First-principles data

Within RPBE//rev-vdW-DF2, the reaction Ru(dmpd)2* + O* → Ru(CH3C(CH)CHC(CH2)CH3)(dmpd)* + OH* on Ru(0001) precovered with 7.5 O per nm² (1.59 nm² cell, dmpd: 2,4-dimethylpentadienyl) is found to have an activation barrier from the separately adsorbed reactants of 2.04 eV.

Within rev-vdW-DF2, the reaction ZrF4* + SiH3* → ZrF3* + SiH3F* on Si-terminated ZrSi2(021) (axes c < a < b) (remark: this method missed its lab check; the saddle is only one stage's, and another may be higher; DFT didn't follow the whole path) is found to have an activation barrier from the separately adsorbed reactants of 1.36 eV.

MoF5(a) + Si(a) → MoF4(a) + SiF(a) on Mo5Si3(110) (Si-terminated) was studied in r2SCAN+rVV10//rev-vdW-DF2 (remark: the same calculation in rev-vdW-DF2 missed its lab check; a much lower path may exist), where its activation barrier from the separately adsorbed reactants equals 1.54 eV.

the reaction IrF6* + Si* → IrF5* + SiF* on Si-terminated IrSi(011) (axes b < a < c) precovered with 7.6 Si per nm² (supercell area of 1.57 nm²) was studied in rev-vdW-DF2 (remark: this method missed its lab check on clean surfaces' barriers; the surface itself rearranges; an adsorbed state may be short-lived; it may split as it lands; only an estimate, as no saddle converged; the top lies below the separated reactants or products), where its activation barrier from the separately adsorbed reactants equals -0.22 eV.

the reaction CH2C(O)CHCO* + O* → CHC(O)CHCO* + OH* on Rh(100) was studied in r2SCAN+rVV10//rev-vdW-DF2 (remark: the same calculation in rev-vdW-DF2 missed its lab check), where its activation barrier from the separately adsorbed reactants equals 1.40 eV.

the reaction Ir(EtCp)* + O* → Ir(cyclo[C(CH2CH2)CHCHCHCH])* + OH* on Ir(100) was studied in RPBE//rev-vdW-DF2, where its activation barrier from the separately adsorbed reactants equals 1.47 eV.

Within optB88-vdW//rev-vdW-DF2, the reaction Ni(dmap)* + H* → Ni* + Hdmap* on Al-terminated Ni2Al3(10-11) (Hdmap: 1-dimethylamino-2-propanol, dmap: 1-dimethylamino-2-propoxide) (remark: the same calculation in rev-vdW-DF2 missed its lab check; the saddle is only one stage's, and another may be higher; DFT didn't follow the whole path) is found to have an activation barrier from the separately adsorbed reactants of 2.31 eV.

Within optB88-vdW//rev-vdW-DF2, the reaction Cu(hfac)(vtms)* + H* → Cu(vtms)* + Hhfac* on Al/Cu-terminated η2-CuAl(001) (axes b < c < a) (Hhfac: hexafluoroacetylacetone (enol), hfac: hexafluoroacetylacetonate, vtms: vinyltrimethylsilane, SiC5H12) (remark: the same calculation in rev-vdW-DF2 missed its lab check; the saddle is only one stage's, and another may be higher; DFT didn't follow the whole path) is found to have an activation barrier from the separately adsorbed reactants of 1.58 eV.

Within r2SCAN+rVV10//rev-vdW-DF2, the reaction Ni(tmeda)Cl2* + H* → Ni(tmeda)Cl* + HCl* on Al/Ni-terminated NiAl(110) precovered with 11.0 H per nm² (1.64 nm² cell, tmeda: tetramethylethylenediamine) (remark: the same calculation in rev-vdW-DF2 missed its lab check on clean surfaces' barriers) is found to have an activation barrier from the separately adsorbed reactants of 1.77 eV.

Within optB88-vdW//rev-vdW-DF2, the reaction MoO2Br2* + B* → MoO2Br* + BBr* on Mo(321) precovered with 16.2 B per nm² (supercell area of 1.11 nm²) (remark: the same calculation in rev-vdW-DF2 missed its lab check on clean surfaces' barriers; it may split as it lands; the search may have missed a lower arrangement of the layer) is found to have an activation barrier from the separately adsorbed reactants of 1.04 eV.

Within rev-vdW-DF2, the reaction WO2Cl2* + AlH2* → AlH2Cl* + WO2Cl* on W(110) (remark: this method missed its lab check; a pose with a barely broken bond is lower; an earlier saddle may be higher) is found to have an activation barrier from the separately adsorbed reactants of 0.11 eV.

Within rev-vdW-DF2, the surface reaction BF* + H* → HF* + B* on the Pt(111) surface (remark: this method missed its lab check; the saddle is only one stage's, and another may be higher; DFT didn't follow the whole path) is found to have an activation barrier from the separately adsorbed reactants of 2.32 eV.

the surface step ZrCl2* + H* → ZrCl* + HCl* on the Al-terminated (110) surface of D0_23 ZrAl3 was studied in RPBE//rev-vdW-DF2 (remark: a lower minimum lies just before the saddle), where its activation barrier from the separately adsorbed reactants equals 1.75 eV.

Within rev-vdW-DF2, the reaction Hf(CH3)2Cp2* + H* → Hf(CH3)2(Cp)* + CpH* on Hf/N-terminated HfN(100) (remark: this method missed its lab check; an adsorbed state has a lower form, perhaps behind a barrier; the saddle is only one stage's, and another may be higher; a lower minimum lies just before the saddle; DFT didn't follow the whole path) is found to have an activation barrier from the separately adsorbed reactants of 1.33 eV.

the elementary step Hf(CH3)* + H* -> Hf* + CH4* on the Si-terminated HfSi(210) surface (axes b < c < a) was studied in RPBE//rev-vdW-DF2 (remark: the saddle is only one stage's, and another may be higher; a lower minimum lies just before the saddle; DFT didn't follow the whole path), where its activation barrier from the separately adsorbed reactants equals 0.61 eV.

the reaction Rh(CH2CHCH2)(CO)2* + H* → Rh(CO)2* + CH3CHCH2* on Al/Rh-terminated RhAl(110) precovered with 7.9 H per nm² (1.01 nm² cell) was studied in RPBE//rev-vdW-DF2 (remark: the barrier may be too low, as DFT didn't follow the whole path; DFT didn't follow the whole path), where its activation barrier from the separately adsorbed reactants equals 1.01 eV.